DFT results

DFT-r2SCAN gives Cr4Mn3 (space group I4/mmm) a DOS(E$_F$) of 0.40 per eV per atom.